Compound & Space group & Case & Functional & Result \\
\hline
Cd1 Cl8 H32 Mn1 N16 Zn2 & P2/m & - & r2SCAN+rVV10 & enthalpy of formation -0.49 eV per atom \\
Ni1 Pt1 W1 & P2$_1$/m & (010) surface, no spin & DFT-r2SCAN & surface energy γ 2.26 J/m² \\
Ir3 Ni1 Si4 & P2$_1$/m & - & DFT-r2SCAN & theoretical density 11.28 g cm⁻³; formation energy ΔE$_{cp}$ relative to the most competing phases 12 meV/atom; cohesive energy (E$_{coh}$) 6.27 eV per atom; density of states at the Fermi level 0.28 per eV per atom \\
Sn3O2F2 & Pbcn & - & r2SCAN+rVV10 & volume per atom 17.3 Å³/atom \\